Computed values

Mg11Cu4In9 (Cmmm) was studied in r2SCAN, where its electrons per atom (filled shells, Cu 3d) equals 9.8, its band centre from the Fermi level (filled shells, Cu 3d) equals -3.43 eV, its electrons per atom (filled shells, In 5s) equals 1.5, its band centre from the Fermi level (filled shells, In 5s) equals -5.59 eV, its electrons per atom (filled shells, In 5p) equals 2.9 and its band centre from the Fermi level (filled shells, In 5p) equals -3.00 eV.
Within r²SCAN+rVV10, MgCa2BaSe4 (Cmcm) is found to have an electrons per atom (filled shells, Ba 5p) of 6.0, a band centre from the valence band top (filled shells, Ba 5p) of -12.53 eV, an electrons per atom (filled shells, Se 4p) of 5.4 and a band centre from the valence band top (filled shells, Se 4p) of -1.57 eV.
Within r2SCAN, In2NiBa8 (C2/m) is found to have an electrons per atom (filled shells, Ba 5p) of 6.0, a band centre from the Fermi level (filled shells, Ba 5p) of -14.50 eV, an electrons per atom (filled shells, Ni 3d) of 9.2, a band centre from the Fermi level (filled shells, Ni 3d) of -1.48 eV, an electrons per atom (filled shells, In 5s) of 1.7 and a band centre from the Fermi level (filled shells, In 5s) of -4.96 eV.
CdRaAs2O7 (P-1) was studied in r2SCAN, where its electrons per atom (filled shells, Cd 4d) equals 9.9, its band centre from the valence band top (filled shells, Cd 4d) equals -5.85 eV, its electrons per atom (filled shells, As 4s) equals 0.5, its band centre from the valence band top (filled shells, As 4s) equals -8.27 eV, its electrons per atom (filled shells, As 4p) equals 1.2 and its band centre from the valence band top (filled shells, As 4p) equals -4.40 eV.
Within r²SCAN+rVV10, Sn2In2S5 (C2/m) is found to have an electrons per atom (filled shells, In 5s) of 1.0, a band centre from the valence band top (filled shells, In 5s) of -7.73 eV, an electrons per atom (filled shells, In 5p) of 1.5, an electrons per atom (filled shells, Sn 5s) of 1.9, a band centre from the valence band top (filled shells, Sn 5s) of -5.86 eV and an electrons per atom (filled shells, Sn 5p) of 1.6.
ZnAg2CuY4 (R-3m) was studied in r2SCAN, where its electrons per atom (filled shells, Zn 3d) equals 9.9 and its band centre from the Fermi level (filled shells, Zn 3d) equals -7.20 eV.
SnCrMgLaO6 (Pc) was studied in r²SCAN+U, where its electrons per atom (filled shells, La 5d) equals 1.2, its band centre from the valence band top (filled shells, La 5d) equals -3.56 eV, its electrons per atom (filled shells, La 4f) equals 0.2, its band centre from the valence band top (filled shells, La 4f) equals -2.57 eV, its electrons per atom (filled shells, Cr 3d) equals 4.1 and its band centre from the valence band top (filled shells, Cr 3d) equals -2.20 eV.
Within r²SCAN+U, V3O2(BO3) (P21212) is found to have an electrons per atom (filled shells, V 3d) of 3.4, a band centre from the valence band top (filled shells, V 3d) of -1.82 eV, an electrons per atom (filled shells, B 2p) of 1.0, a band centre from the valence band top (filled shells, B 2p) of -7.71 eV, an electrons per atom (filled shells, O 2p) of 5.0 and a band centre from the valence band top (filled shells, O 2p) of -5.77 eV.
BiGdSrRaO6 (C2/c) was studied in r2SCAN, where its electrons per atom (filled shells, Gd 5d) equals 1.3, its band centre from the valence band top (filled shells, Gd 5d) equals -2.19 eV, its electrons per atom (filled shells, Gd 4f) equals 7.1, its band centre from the valence band top (filled shells, Gd 4f) equals -1.88 eV, its electrons per atom (filled shells, Bi 6s) equals 1.0 and its band centre from the valence band top (filled shells, Bi 6s) equals -8.22 eV.
Within r2SCAN, K3TiO4F3 (Cmcm) is found to have an electrons per atom (filled shells, K 3p) of 6.0, a band centre from the valence band top (filled shells, K 3p) of -12.28 eV, an electrons per atom (filled shells, Ti 3d) of 1.9, a band centre from the valence band top (filled shells, Ti 3d) of -3.83 eV, an electrons per atom (filled shells, O 2p) of 4.4 and a band centre from the valence band top (filled shells, O 2p) of -3.33 eV.
Within r2SCAN, Mn5VSi2 (R-3m) is found to have an electrons per atom (filled shells, V 3d) of 3.9, a band centre from the Fermi level (filled shells, V 3d) of -2.68 eV, an electrons per atom (filled shells, Mn 3d) of 6.0, a band centre from the Fermi level (filled shells, Mn 3d) of -2.32 eV, an electrons per atom (filled shells, Si 3p) of 3.1 and a band centre from the Fermi level (filled shells, Si 3p) of -4.62 eV.
NiNb2Se5 (Cmcm) was studied in r²SCAN+rVV10, where its electrons per atom (filled shells, Ni 3d) equals 8.7, its band centre from the Fermi level (filled shells, Ni 3d) equals -2.24 eV, its electrons per atom (filled shells, Nb 4d) equals 4.1, its electrons per atom (filled shells, Se 4p) equals 4.3 and its band centre from the Fermi level (filled shells, Se 4p) equals -3.37 eV.